1. free-standing (010) slab of monoclinic (P21/c) ZrO2 with 6 cation layers, 2 substitutional (NH)_O per 27 Å² of each surface: r2SCAN+rVV10 (remark: not checked against measurements) average metal–nitrogen bond distance for surface N bonded to 4 cations 2.18 Å, average Bader charge of 4-fold coordinated surface N -1.70 e, avg. M–NH2 bond length (surface NH2, bound to 2 cations) 2.31 Å, average Bader charge on surface NH2 groups coordinated to 2 metal atoms -0.66 e, average metal–oxygen bond distance for surface O bonded to 2 cations 2.00 Å, average Bader charge of 2-fold coordinated surface O -1.28 e
2. otherwise clean AlN(10-10) surface, reaction H* + H* → H2(g) (recombinative desorption) at two bonded surface atoms (Al-H and N-H), A = 1.23 nm² per surface cell: transition-state theory on RPBE//r2SCAN+rVV10 (remark: r2SCAN+rVV10 missed its lab check on barriers) common logarithm of the reaction rate constant over the barrier (s⁻¹) at T = 1100 °C 6.9, common logarithm of the reaction rate constant over the barrier (s⁻¹) at T = 1350 °C 7.9, common logarithm of the reaction rate constant over the barrier (s⁻¹) at T = 1600 °C 8.6
3. formation of the SiF3⁻ product ion from gas-phase SiF3(OAc)⁻ by OAc loss: ωB97M-V//ωB97X-D3(BJ) (remark: not checked against measurements) ΔE of dissociation at 0 K 3.28 eV
4. F⁻ formation from gas-phase XeF by electron attachment with loss of atomic Xe: CCSD(T)//ωB97X-D3(BJ) (remark: not checked against measurements) 0 K thermochemical limit for the reaction -3.22 eV
5. polar orthorhombic (Pca21) ZrO2 with Sc on 12.5% of the cation sites and F on 6.25% of the anion sites, stress-free, one quasi-random Zr28Sc4O60F4 cell, uniform polarization reversal with oxygen crossing the cation planes, through Pbcm: DFT-LDA (remark: not checked against measurements) energy barrier for polarization reversal 117.2 meV per formula unit, ΔE between final and initial polarization states, E_final − E_initial, with dopants kept on their original sites 0.0 meV per formula unit, spontaneous polarization Ps (half the switched charge along c) 62.6 μC/cm²
6. gas-phase reaction InCl2(NEtMe) → InCl(NEtMe) + Cl: PBE0-D3(BJ) (remark: not checked against measurements) DH_298 (bond dissociation enthalpy) 356.3 kJ mol⁻¹, entropy change of the reaction at 298 K and 1 bar 157 J/(mol K)
7. hexagonal BN, Ti interstitial defect: r2SCAN+rVV10 (remark: the spin is unsure; a lower state may be missing) m_loc(Ti), q = 0, PAW-sphere projection 1.35 μ_B, m_loc(Ti), q = -1, PAW-sphere projection 0.74 μ_B
8. adsorbed Ir(cyclo-CCHCHCHCH) on the (211) facet of iridium: rev-vdW-DF2 q_ads (Bader) -0.24 e, ΔWF on adsorption, 1.09 nm² per adsorbate -0.74 eV, highest-frequency harmonic mode of the adsorbate 3108 cm^-1
9. amorphous InGaZnO4 generated with a cooling rate of 3 K/ps, O atom (bonded to 2 In and 1 Ga; 3.35 Å from the defect) at an O vacancy holding one H (charge -1; as H on metal; the missing O was bonded to 2 Ga and 1 Zn; nearest metals Zn at 1.4 Å, Ga at 1.4 Å, Ga at 2.0 Å, Zn at 3.4 Å and Zn at 3.7 Å): r2SCAN meta-GGA (remark: not checked against measurements; a learned potential made the glass; it may ionize in a larger cell; metals trap two of the electrons, and in HSE06 such forms are almost never as stable as charge +1; without the cell's charged background, about 0.2 eV higher per unit of positive charge; with the core hole its sign may differ) initial-state ΔBE(O 1s) vs. the O mean in the defect-free film -0.08 eV, initial-state oxygen 1s core-electron binding energy minus that of the same atom without the defect 0.05 eV
10. reactant complex of the gas-phase reaction HfCpCl3 + HOSiH2OSiH2OH → Hf(OSiH2OSiH2OH)CpCl2 + HCl, singlet; path: proton relay through the neighboring OH; second reactant: a molecular model of a pair of neighbouring silanols; surface modeled: silica: ωB97M-V//ωB97X-D3(BJ) (remark: not checked against measurements) H(298 K) − ΣH(free reactants, 298 K) -96.1 kJ mol⁻¹
11. hydroxylated m-HfO2(-111) with 2.3 terminal and 2.3 bridging OH groups per nm², reaction O-H* + HfCl4 → O-HfCl3* + HCl (first ligand exchange), A = 1.31 nm² per surface cell: rev-vdW-DF2//r2SCAN+rVV10 (remark: r2SCAN+rVV10 missed its lab check on barriers; a lower path may exist) transition state energy with respect to the isolated reactants -1.44 eV, Ea,rev (from an intermediate) 1.08 eV
12. amorphous Si3N4 with 4.3 NH2 and 4.3 NH per nm², MoCl5 adsorbed on a full inhibitor layer of pivalic acid (bound by tBuCOOH + NH2* → C5H9O2* + NH3; 3.4 per nm²), 1.16 nm² cell: HSE06-D3(BJ)//r2SCAN+rVV10 (remark: not checked against measurements; its electronic state is in doubt; one patch of a glass that a learned potential made; the slab has a lower form) molecular adsorption energy (negative if bound) -0.47 eV
13. amorphous organosilicate dielectric (SiCOH) with a CH2 bridge fraction of 0.25 (model composition Si32C16O48H32), reaction Si-O + H2 → Si-H + H-O of one molecule with one Si-O bond, at one 1.62 Å bond picked for a low product, with the attacked Si bonded to 4 O, and the leaving O to 2 Si at an angle of 162° to the bond, before the molecule comes: r2SCAN+rVV10 (remark: the glass is a bond-switching model) Bader charge on Si at the site of attack 3.28 e, net Bader charge on the departing O -1.64 e
14. ScZn12 (space group #139), geometry optimized at the r²SCAN level: LAK + Boltzmann transport with a constant relaxation time (remark: the same calculation in r2SCAN missed its lab check on Hall coefficients for a constant mean free path; the mean Hall coefficient's sign depends on the scattering that is assumed) ordinary Hall coefficient R0 at 295 K in a weak field parallel to a (negative for electron-like carriers) -2.80 ×10⁻¹⁰ m³/C, ordinary Hall resistivity per unit field ρH/B at 295 K for weak B along c (negative for electron-like conduction) 1.08 ×10⁻¹⁰ m³/C, 295 K ordinary Hall coeff. (low field, avg. over directions, − for electrons, + for holes) -1.51 ×10⁻¹⁰ m³/C
15. C (space group #227), As–vacancy pair, in the lowest-lying minimum on its diffusion path: HSE06 hybrid DFT (remark: depends on the cell's size; a rival form or path lies close; the same calculation in r2SCAN missed its lab check) Ω_rel for q = -1 with EF at the valence-band maximum 4.9 Å^3, V_rel (q = -1, EF = CBM) 4.1 Å^3
16. H-occupied O vacancy in amorphous Ga-Zn oxide with Ga:Zn = 1:2, H attached to Zn at a distance of 1.56 Å, q = -1, no O closer to H than the one at 2.84 Å: r2SCAN meta-GGA (remark: a learned potential made the glass; this method's wavenumbers just missed their lab check) highest hydrogen mode frequency, harmonic 1752 cm^-1, q_Bader(H) -0.37 e
17. gas-phase reaction InEt2(hmds) + H2O → InEt2(OH) + SiMe3(NHSiMe3), hmds: bis(trimethylsilyl)amido: r2SCAN-D4//PBE0-D3(BJ) (remark: not checked against measurements) reaction enthalpy at 298 K -5.5 kJ mol⁻¹
18. SiH3I on Si-terminated Mo3Si(110): detailed balance with unit sticking on RPBE//rev-vdW-DF2 (remark: the same calculation in rev-vdW-DF2 missed its lab check on binding energies; some starts fell apart, so it may be short-lived) log10 k_des (s⁻¹) at 200 °C 7.4, log10 k_des (s⁻¹) at 300 °C 9.0, log10 k_des (s⁻¹) at 400 °C 10.2
19. Cp ligand loss from Al(N(CH3)2)2(Cp)* to give Al(N(CH3)2)2* and adsorbed Cp on the Al/Ir-terminated (110) surface of IrAl: harmonic transition-state theory on optB88-vdW//rev-vdW-DF2 (remark: the same calculation in rev-vdW-DF2 missed its lab check on barriers; the barrier may be too low, as DFT didn't follow the whole path) log10 of the forward rate constant in s⁻¹ at 200 °C 8.7, log10 of the forward rate constant in s⁻¹ at 300 °C 9.6, log10 of the forward rate constant in s⁻¹ at 400 °C 10.2, log10 kb (s⁻¹ per site, unit coverages) at 300 °C 4.3, log10 of the fraction of gas-phase collisions with the surface that lead to reaction at 300 °C 0.0
20. RuAl (space group #221), Fe substitutional on Ru, Δμi ≤ 0 and vacancy E_f ≥ 0 as the only bounds on the rich limits, no limits from other compounds: PBEsol on r2SCAN geometries (remark: not checked against measurements) solution energy of Fe under Ru-rich conditions, relative to bulk Fe 0.62 eV, solution energy of Fe under Al-rich conditions, relative to bulk Fe -0.63 eV
21. an isolated pair of neutral F and Cl atoms, lowest electronic state found, spin-unrestricted: scalar-relativistic r2SCAN ⟨S**2⟩ at r = 0.1 Å 2.00, ⟨S**2⟩ at r = 0.125 Å 2.00, ⟨S**2⟩ at r = 0.15 Å 2.00, ⟨S**2⟩ at r = 0.2 Å 2.00, ⟨S**2⟩ at r = 0.25 Å 2.00, ⟨S**2⟩ at r = 0.3 Å 2.00
22. α-MoSi2 (space group I4/mmm), r2SCAN structure: LAK specific Sharvin conductance, (001) plane 0.103 ×10¹⁵ S/m², specific Sharvin conductance, (100) plane 0.0995 ×10¹⁵ S/m², specific Sharvin conductance, (110) plane 0.104 ×10¹⁵ S/m², specific Sharvin conductance, (101) plane 0.113 ×10¹⁵ S/m², specific Sharvin conductance, (111) plane 0.110 ×10¹⁵ S/m²
23. Si(001)–SiO2 interface, O dangling bond (backed by one Si) (charge -1; 4.0 Å into the amorphous SiO2 from the interface; nearest its centre are O at 0.0 Å, Si at 1.6 Å and Si at 1.8 Å) in a stack: PBEsol on HSE06 geometries (remark: atoms' shifts narrowly missed their lab check; one small model of the interface) defect-induced O 1s XPS binding energy shift in the initial-state approximation, averaged over 2 atoms located 2.7 Å from the center of the defect -0.68 eV, defect-induced Si 2p core-level binding-energy shift without final-state effects, for an individual atom 3.4 Å from the defect centre -0.67 eV, defect-induced O 1s core-level binding-energy shift without final-state effects, for an individual atom 3.5 Å from the defect centre -0.49 eV, defect-induced O 1s core-level binding-energy shift without final-state effects, for an individual atom 3.6 Å from the defect centre -2.09 eV, defect-induced Si 2p XPS binding energy shift in the initial-state approximation for the one atom of the lower-valued of 2 types located 3.7 Å from the center of the defect -0.96 eV, defect-induced initial-state Si 2p binding-energy shift averaged over 2 atoms 3.7 Å from the defect center (higher-valued of 2 site types at that distance) -0.86 eV
24. InCl3/CoSi2(111) adsorption system, bare substrate with Si-Co-Si trilayer termination, associative (non-dissociative) adsorption at 0.91 nm⁻²: r2SCAN+rVV10 (remark: not checked against measurements; counts from the monomer, though the vapour can be largely dimers; at best metastable, as a reacted form is lower in r2SCAN+rVV10) adsorbate binding energy Eb (more negative = stronger binding) -2.68 eV
25. the gas-phase dissociative electron attachment e⁻ + LaCp2 → LaCp + Cp⁻: ωB97M-V//ωB97X-D3(BJ) (remark: not checked against measurements; a ground state's spin is unsure; spin-contaminated) 0 K thermochemical limit for the reaction 2.47 eV
26. gas-phase dissociation W(tBu)F5⁺ (in loosely held pieces) → WF5⁺ + tBu: ωB97M-V//ωB97X-D3(BJ) (remark: not checked against measurements) ΔE of dissociation at 0 K 2.91 eV
27. gas-phase reaction e + MoFCl4 → MoCl4 + F⁺ + 2e: ωB97M-V//ωB97X-D3(BJ) (remark: not checked against measurements) 0 K thermochemical limit for the reaction 20.63 eV
28. Cu2O(100) slab with 5.6 bridge-bonded OH per nm² (native Cu oxide model), reaction Hf(NMe2)4 → Hf(NMe2)3* + NMe2* (Hf(NMe2)4 = tetrakis(dimethylamido)hafnium) at a full inhibitor layer of 3-hexyne (bound by hexyne + H* → C6H11*; 2.8 per nm²), less one molecule per cell,, supercell area 1.43 nm², p_gas = 10 Pa: transition-state theory on optB88-vdW//r2SCAN+rVV10 (remark: not checked against measurements; an unconfirmed saddle; with estimated vibrations) log10 of the surface reaction rate constant relative to the adsorbed state, k in s⁻¹, T = 250 °C -1.9
29. the reaction Al(EtCp)I* → Al(EtCp)* + I* on Al/Co-terminated CoAl(110): harmonic transition-state theory on r2SCAN+rVV10//rev-vdW-DF2 (remark: the same calculation in rev-vdW-DF2 missed its lab check on barriers; an earlier saddle may be higher; the slab's lower magnetic state isn't used) log10 of the forward rate constant in s⁻¹ at 200 °C 5.6, log10 of the forward rate constant in s⁻¹ at 300 °C 6.7, log10 of the forward rate constant in s⁻¹ at 400 °C 7.5, log10 kb (s⁻¹ per site, unit coverages) at 300 °C 2.4
30. gaseous GaMe(OH), name: hydroxo(methyl)gallium: ωB97X-D3(BJ) net Hirshfeld charge on the Ga atom 0.37 e, total Hirshfeld charge of the methyl group -0.12 e, hydroxo ligand Hirshfeld charge q(OH) -0.26 e, Hirshfeld spin on Ga 0.70, Hirshfeld spin population on the methyl ligand 0.19, spin population (Hirshfeld) of the hydroxido ligand 0.10
31. Si2H6* dissociation to SiH3SiH2* + H* on F/Mo(110) with 10.7 F atoms/nm², in-plane cell area 1.12 nm²: harmonic transition-state theory on rev-vdW-DF2 (remark: this method missed its lab check on clean surfaces' barriers; the layer has a lower arrangement that the search missed; any barrier to entering the layer is left out) log10 of the reactive sticking coefficient at 300 °C, neglecting site blocking by the layer -0.1
32. bare m-WO3(001) surface, ordered monolayer of the carboxylic acid C19H38O2 (R-COOH → RCOO* + H*, R = octadecyl, H* on a surface anion), 1.84 × 10¹⁴ molecules/cm², 1 per cell: r2SCAN+rVV10 on rev-vdW-DF2 geometries (remark: this kind of calculation missed its lab check; such changes were mostly too negative; protons moved, so the layer isn't quite the equation's product) vacuum level shift ΔE_vac on coating, excluding band bending -1.31 eV